Calculations on amorphous Sn66Zn29Si5 oxide with r²SCAN+rVV10 (remark: a learned potential made the glass) yield a constant-volume specific heat (harmonic approximation, 500 K) of 0.477 J g⁻¹ K⁻¹ and a constant-volume specific heat (harmonic approximation, 600 K) of 0.493 J g⁻¹ K⁻¹.
Calculations on amorphous Si56H44 at 1.968 g/cm³ with DFT-r2SCAN (remark: a learned potential made the glass) yield a static dielectric constant ε0 of 9.968.
Calculations on Ta–Si–O glass (20.9 at.% Ta, 9 at.% Si and 70.1 at.% O) with r²SCAN+rVV10 (remark: a learned potential made the glass; this method failed its lab check; its conductivities tend to be low) yield a harmonic (Allen-Feldman) thermal conductivity at 100 K of 0.345 W m⁻¹ K⁻¹, a harmonic (Allen-Feldman) thermal conductivity at 150 K of 0.458 W m⁻¹ K⁻¹, a harmonic (Allen-Feldman) thermal conductivity at 200 K of 0.539 W m⁻¹ K⁻¹, a harmonic (Allen-Feldman) thermal conductivity at 250 K of 0.600 W m⁻¹ K⁻¹, a harmonic (Allen-Feldman) thermal conductivity at 400 K of 0.712 W m⁻¹ K⁻¹ and a harmonic (Allen-Feldman) thermal conductivity at 500 K of 0.752 W m⁻¹ K⁻¹.
Calculations on the point defect Mg_i in SnO2 glass with DFT-HSE06 (remark: this method failed its lab check; a learned potential made the glass; only 3 of 6 sites gave a value; the carrier often lies away from the defect) yield a SD of the (+1/0) level above EV over sites of 0.07 eV.
Calculations on Ga–Mg–O glass (30.1 at.% Ga, 12.3 at.% Mg and 57.5 at.% O) with r²SCAN+rVV10 (remark: a learned potential made the glass) yield a constant-volume specific heat (harmonic approximation, 100 K) of 0.217 J g⁻¹ K⁻¹, a constant-volume specific heat (harmonic approximation, 150 K) of 0.336 J g⁻¹ K⁻¹, a constant-volume specific heat (harmonic approximation, 200 K) of 0.430 J g⁻¹ K⁻¹, a constant-volume specific heat (harmonic approximation, 250 K) of 0.501 J g⁻¹ K⁻¹, a constant-volume specific heat (harmonic approximation, 300 K) of 0.554 J g⁻¹ K⁻¹ and a constant-volume specific heat (harmonic approximation, 400 K) of 0.623 J g⁻¹ K⁻¹.
Calculations on Hf–Zr–Si–O glass (20 at.% Hf, 9.3 at.% Zr, 4 at.% Si and 66.7 at.% O) with r²SCAN+rVV10 (remark: a learned potential made the glass) yield a mean Born charge of Hf of 5.01 e, a mean Born charge of O of -2.43 e, a mean Born charge of Si of 3.66 e and a mean Born charge of Zr of 5.10 e.
Calculations on GeSbSe glass (atomic ratio Ge:Sb:Se = 10:11:79) with r²SCAN+rVV10 (remark: a learned potential made the glass; this method failed its lab check; its conductivities tend to be low) yield a harmonic (Allen-Feldman) thermal conductivity at 100 K of 0.123 W m⁻¹ K⁻¹, a harmonic (Allen-Feldman) thermal conductivity at 150 K of 0.129 W m⁻¹ K⁻¹, a harmonic (Allen-Feldman) thermal conductivity at 200 K of 0.131 W m⁻¹ K⁻¹, a harmonic (Allen-Feldman) thermal conductivity at 250 K of 0.132 W m⁻¹ K⁻¹, a harmonic (Allen-Feldman) thermal conductivity at 400 K of 0.133 W m⁻¹ K⁻¹ and a harmonic (Allen-Feldman) thermal conductivity at 500 K of 0.134 W m⁻¹ K⁻¹.
With r²SCAN+rVV10, we obtain for Hf–Y–Sc–O glass (23 at.% Hf, 9.6 at.% Y, 2.8 at.% Sc and 64.6 at.% O) (remark: a learned potential made the glass) a mass density ρm of 8.075 g/cm³, a Young's modulus of 138.561 GPa, an average cation coordination of 6.471, an average bond length d_avg of 2.166 Å and a formation energy of -3.789 eV per atom.
Calculations on the point defect Al_Ga in Ga2O3 glass (arithmetic mean over sites) with DFT-r2SCAN (remark: the same calculation in HSE06 failed its lab check; a learned potential made the glass) yield a trap level Et − Ev (+/0) of -0.05 eV.
With r²SCAN with HSE06's shift, we obtain for amorphous La54Ga10Ti5Te31 oxide (remark: a learned potential made the glass) a calculated optical band gap (Tauc) of 3.746 eV and a refractive index at 633 nm of 2.060.
Calculations on Si–Al–Ti–O glass (20.5 at.% Si, 11.6 at.% Al, 3.2 at.% Ti and 64.7 at.% O) with r²SCAN+rVV10 (remark: a learned potential made the glass) yield a constant-volume specific heat (harmonic approximation, 500 K) of 0.965 J g⁻¹ K⁻¹ and a constant-volume specific heat (harmonic approximation, 600 K) of 1.02 J g⁻¹ K⁻¹.
Calculations on Si–Mg–O–N glass (23.2 at.% Si, 18.2 at.% Mg, 46.2 at.% O and 12.3 at.% N) with DFT-r2SCAN (remark: a learned potential made the glass) yield a static dielectric constant ε0 of 7.852.